First-principles data

Compound, Space group, Method, Remark, Result, observed
hafnium indium carbide MAX phase, -, r2SCANh, -, lattice constant a 3.314 Å; lattice constant c 14.770 Å, "a = 3.3, c = 14.73 Å (MAX phase)"
tetragonal lutetium nickel borocarbide, I4/mmm, BLYP, -, bulk modulus 171 GPa, -
silicon-I, -, r2SCAN0, -, Debye temperature 676 K, "Debye temperature 645 K (diamond, 300 K)"
monoclinic Tl2CeP2S7, P21/c, r2SCAN+D3, D3 may have made this false, net magnetic moment 0.1 μB/atom, -